First-principles data

compound & system & functional & remark & thermodynamically stable charge state for a Fermi energy at the VBM of single-layer WS$_{2}$ [e] & charge state with the lowest formation energy for E$_{F}$ at the CBM of ML WS$_{2}$ [e] \\
\hline
S vacancy near the interface of a-HfO$_{2}$ on ML WS$_{2}$ & distance 1.5 Å from interface 2 into the WS$_{2}$ monolayer, site bonded to 3 W atoms & HSE06+D3(BJ) & one site in one model; shallow levels aren't counted & 0.00 & -1 \\